Calculated properties

Q: What does r²SCAN+rVV10 give for polar orthorhombic (Pca21) ZrO2 with Gd on 18.8% of the cation sites and compensating vacancies on 4.69% of the O sites (stress-free, one quasi-random Zr26Gd6O61 cell) (remark: the polar phase is strongly distorted; a more distorted form of the stress-free polar phase is lower)?
A: The mean static permittivity (at fixed strain) is 28.5, the static permittivity along the long axis a (at fixed strain) is 25.1, the static permittivity along b (at fixed strain) is 26.5 and the static permittivity along the polar axis c (at fixed strain) is 33.8.

Task: estimate the transition-state theory with Eckart tunneling on PW6B95-D3(BJ)//ωB97X-D3(BJ) result for the reaction of SiH(CH<sub>3</sub>)<sub>3</sub> with SiH<sub>4</sub> to form CH<sub>3</sub>SiH(CH<sub>3</sub>)SiH<sub>3</sub> and CH<sub>4</sub> in the gas phase (remark: not checked against measurements).
Answer: log10 of the rate constant in cm³ molecule⁻¹ s⁻¹ (100 °C, high-pressure limit) -55.3, log10 of the rate constant in cm³ molecule⁻¹ s⁻¹ (200 °C, high-pressure limit) -46.3, log10 of the rate constant in cm³ molecule⁻¹ s⁻¹ (300 °C, high-pressure limit) -40.4 and log10 of the rate constant in cm³ molecule⁻¹ s⁻¹ (400 °C, high-pressure limit) -36.2

Q: What does r2SCAN give for SiO<sub>2</sub> (space group No. 152) (low-quartz structure, tension ∥ [0001], all other σ<sub>ij</sub> = 0)?
A: The true tensile stress (at 42.5% tensile strain) is 73.6 GPa and the true tensile stress (at 45% tensile strain) is 78.4 GPa.

Task: estimate the r2SCAN result for Hg on Ga's site in InGaZnO4 (space group P2/m) (with its cations ordered, net spin 0 μB at charge +1 and 1 μB at charge 0) (remark: a lower electronic state was found; one charge would lose its carrier to a band; such barriers missed their lab check, and real ones can be far lower).
Answer: classical capture barrier from the configuration-coordinate curves (electron capture at charge +1) 0.73 eV, Marcus capture barrier (electron capture at charge +1) 1.39 eV, classical capture barrier from the configuration-coordinate curves (hole capture at charge 0) 0.18 eV and Marcus capture barrier (hole capture at charge 0) 0.17 eV

Q: What does LAK on r²SCAN geometries give for an O atom (bonded to 3 In and 1 Ga; 3.93 Å from the defect) at an O vacancy holding one H (charge +1; as H on metal; the missing O was bonded to 2 In and 1 Ga; nearest metals Ga at 1.9 Å, In at 2.0 Å, In at 2.1 Å, Ga at 3.4 Å and In at 3.6 Å) in amorphous In-Ga oxide (In:Ga = 2:1) (remark: such values missed their lab check; a learned potential made the glass)?
A: The quadrupole coupling C_Q of ¹⁷O is 2.91 MHz.

Q: What does rev-vdW-DF2 give for the surface reaction SiHI<sub>2</sub>* → SiI<sub>2</sub>* + H* on the Si-terminated PtSi(011) surface (axes b < a < c) (remark: not checked against measurements)?
A: The reaction energy (each species adsorbed separately) is -0.40 eV.

Task: estimate the r2SCAN result for wurtzite AlN with Ca on 16.7% of the cation sites and Si on 16.7% of the cation sites ((0001) film at +2% biaxial strain, one quasi-random Al32Ca8Si8N48 cell) (remark: not checked against measurements).
Answer: longitudinal sound speed along c at open circuit 9.50 km/s

Task: estimate the rev-vdW-DF2 result for the band of the twist of CH2 bonded to C and N (mixed with the rock of CH3 bonded to C; the lower in wavenumber of 2 such; 2 modes per cell) at the reacting site after the step O-H* + Hf(NEtMe)4 → O-Hf(NEtMe)3* + HNEtMe on Ge(100)-(2×1) with coadsorbed OH and H (one pair per dimer, all OH along one edge of the dimer row) (cell covering 1.3 square nanometres) (remark: the product may have lower forms).
Answer: harmonic wavenumber (intensity-weighted mean) 1249 cm-1

Task: estimate the CCSD(T)//ωB97X-D3(BJ) result for the gas-phase dissociative electron attachment e⁻ + RuCl3(OH) → RuCl2(OH)⁻ + Cl (remark: not checked against measurements; some of this molecule's thresholds have a large triples correction).
Answer: thermochemical threshold energy at 0 K -0.58 eV

Q: What does HSE06 give for substitutional defect F_Te in an unsupported 2H-MoTe<sub>2</sub> sheet one monolayer thick (remark: not checked against measurements)?
A: The formation energy when neutral (from F2 gas and solid Te) is -0.90 eV.

Task: estimate the PBE0-D3(BJ)/SMD//B3LYP-D4 with no outer waters result for the aqueous equilibrium [Pd(H2O)4]²⁺ + C2H2N3⁻ ⇌ [Pd(C2H3N3)(OH)(H2O)2]⁺ + H2O (ligand, in any protonation state: 1,2,4-triazole) (remark: the same calculation in ωB97M-V/SMD missed its lab check; the method's mean absolute error on like measurements is 8.8 log units).
Answer: log10 of the binding constant at 25 °C 26.0

Q: What does r²SCAN with HSE06 band edges give for Pb on La's site in hexagonal La2O3 (space group P-3m1) (remark: this method missed its lab check on levels)?
A: The zero phonon line (electron capture at charge +1) is 3.35 eV, the relaxation energy (electron capture at charge +1) is 1.70 eV, the mean phonon energy (electron capture at charge +1) is 47 meV, the classical barrier to nonradiative capture (electron capture at charge +1) is 0.40 eV and the emission width at 300 K (electron capture at charge +1) is 0.78 eV.

Task: estimate the r²SCAN+rVV10//rev-vdW-DF2 result for the W(110)-mediated fragmentation of Zn(C<sub>2</sub>H<sub>5</sub>)* into Zn* and C<sub>2</sub>H<sub>5</sub>* (remark: this method puts whole depositions too far uphill).
Answer: reaction energy (each species adsorbed separately) -0.85 eV

Q: What does one-shot HSE06 on r²SCAN+rVV10 orbitals and geometries give for a free-standing rutile (P42/mnm) TiO<sub>2</sub>(100) slab with 6 cation layers (2×2 slab model with a 54 Å² cross section, 8 H<sub>2</sub>O added to each of its two faces) (remark: not checked against measurements; some molecules are loosely bound and turn easily; sensitive to the arrangement of H; the k-mesh can miss a band edge)?
A: The ionisation energy (mean of both faces) is 7.05 eV.

Task: estimate the vdW-DF2 result for AsH<sub>3</sub> adsorbed on bare θ-TaN(0001), ending in Ta (coverage 1.12 per nm², reacted: split into AsH (on Ta) and 2 × H (on Ta), 2 As-H bonds opened) (remark: the same calculation in r2SCAN+rVV10 missed its lab check; the surface is metastable, as it has a lower form).
Answer: reactive adsorption energy from the gas (negative if exothermic) -4.57 eV

Q: What does rev-vdW-DF2//r²SCAN+rVV10 give for the ligand transfer O* + PCl3 → O-PCl2* + Cl*, which hands Cl to a top Hf atom (originally bonded to 6 O) on clean monoclinic HfO<sub>2</sub>(-111) surface (simulation cell with a 1.31 nm² cross-section parallel to the surface) (remark: not checked against measurements)?
A: The adsorption energy before reaction (negative if bound) is -0.90 eV.

Q: What does LC-ωPBE-D3(BJ)/SMD//B3LYP-D4 give for neutral hydrolysis of the Si–O bond in the Ti silicate model cluster Si(OH)<sub>3</sub>-OTi(OH)<sub>3</sub> in water (associative mechanism, in pure water, 3 extra water molecules treated explicitly) (remark: this method missed its lab check; the metal has fewer neighbors than in many solids, so may react far more easily than its film; the metal may hold too few waters; forms with a further bridge, which can be much lower, were left out)?
A: The Gibbs energy barrier at 25 °C (largest rise from the reactants or any minimum reached first) is 68.1 kJ/mol and the log10 of the Eyring rate per bond in s⁻¹ (25 °C, in pure water) is 0.9.

Q: What does PBE0-D3(BJ) on r²SCAN+rVV10 geometries give for one H2 molecule in hydrogenated amorphous silicon carbide (SiC:H) with 42% H (modelled as Si40C44H60) (at one cell's bottleneck, centred 1.78 Å from the nearest atom of the undisturbed glass, closest contact H to H 1.68 Å) (remark: not checked against measurements; the glass is a bond-switching model)?
A: The barrier to permeation (highest point of the easiest path through the glass, relative to the free gas) is 0.33 eV and the barrier to diffusion (highest point of the easiest path through the glass, relative to the lowest site) is 0.44 eV.

Q: What does r²SCAN on PBEsol geometries give for vacancies created by randomly removing Co atoms in CoSi (space group No. 198) (6.2 defects per 100 lattice sites, i.e. 12% of the Co sublattice)?
A: The rough share of the projected density of states at the Fermi level (on Co) is 92 % and the rough share of the projected density of states at the Fermi level (on Si) is 8 %.

Task: estimate the RPBE result for atomic Ti adsorbed on the Si-terminated (100) facet of TiSi (structure type FeB) (most stable bulk-truncated termination) (remark: the same calculation in r2SCAN missed its lab check on pure metals' adatoms; a lower path may exist; uses lower magnetic states in which it wasn't relaxed; this ideal face wouldn't be stable in equilibrium).
Answer: migration barrier (across [010]) 1.67 eV

Q: What does PBEsol + Boltzmann transport with a constant mean free path give for Mg<sub>2</sub>Ir<sub>5</sub>SiB<sub>2</sub> (space group No. 127) (at the r2SCAN equilibrium geometry) (remark: not checked against measurements)?
A: The transverse orbital magnetoresistance Δρ/ρ (averaged over three axes, with field times mean free path at 100 T nm) is 3.7 %, the transverse orbital magnetoresistance Δρ/ρ (averaged over three axes, with field times mean free path at 1000 T nm) is 85 %, the longitudinal orbital magnetoresistance Δρ/ρ (averaged over three axes, with field times mean free path at 100 T nm) is 2.5 % and the longitudinal orbital magnetoresistance Δρ/ρ (averaged over three axes, with field times mean free path at 1000 T nm) is 44 %.

Q: What does ωB97M-V//ωB97X-D3(BJ) give for the gas-phase fragmentation reaction [Rh(CO)<sub>3</sub>]⁺ → [CO]⁺ + Rh(CO)<sub>2</sub> (remark: not checked against measurements)?
A: The dissociation energy at 0 K is 8.20 eV.

Task: estimate the r2SCAN result for oxygen vacancy (V_O) close to the interface between amorphous HfO<sub>2</sub> and amorphous Al<sub>2</sub>O<sub>3</sub> (3.0 Å deep in the a-HfO<sub>2</sub> layer measured from interface 2, bonded to 2 Hf) (remark: one site in one model; a lower structure may be missing; the same calculation in HSE06 missed its lab check).
Answer: effective correlation energy U (charge +1) 0.48 eV

Task: estimate the rev-vdW-DF2 result for H<sub>2</sub>Se/TiN(100), clean surface (associative (non-dissociative) adsorption at 0.86 nm⁻²) (remark: the same calculation in r2SCAN+rVV10 missed its lab check; the program warned about an electronic state).
Answer: adsorption energy (negative if bound) -0.52 eV